First-principles data

With transition-state theory on r2SCAN+rVV10, we obtain for methoxo(methyl)bis(methylcyclopentadienyl)hafnium adsorbed on a full inhibitor layer of pyridine (bound by pyridine → C5H4N* + ½ H2; 4.7 per nm²), less one molecule per cell, on bare Cu(111) (1.48 nm² cell, gas at 10 Pa) (remark: not checked against measurements; with estimated vibrations) a base-10 logarithm of the equilibrium fractional coverage of the intact adsorbate at 250 °C, without reactions of -6.1.
Calculations on near-interfacial V_O in an amorphous HfO₂/InGaZn₄O₇ bilayer, both layers amorphous (0.6 Å into the amorphous InGaZn4O7 from interface 1, total charge +2, reaction: H in the O vacancy + H on a nearby anion → the vacancy + H2) with HISS + transition-state theory with a kT/h prefactor (remark: one path at one site in one model; not checked against measurements) yield a log10 of the forward rate constant (s⁻¹) from the ZPE-corrected barrier at 125 °C of 3.4 and a log10 of the forward rate constant (s⁻¹) from the ZPE-corrected barrier at 400 °C of 7.5.